| Compound | System | Theory | Remark | Core-level Ru 3d5/2 binding energy (from the Fermi level, calibrated to one measured line) [eV] | Core-level Ru 3d5/2 binding-energy shift (relative to the substrate's own line) [eV] |
|---|---|---|---|---|---|
| bare Ru(0001) | surface Ru atom (bonded to 9 Ru, and to Cl of the adsorbate; level with the adsorbate-free surface's top heavy atom; one of 3 alike) beside reacted ClF3 (split into Cl (on Ru) and 3 × F (on Ru)), coverage 0.99 per nm² | PBEsol ΔSCF on r2SCAN+rVV10 geometries | its lab check passed, but had no case like this; other products may be lower | 279.78 | -0.22 |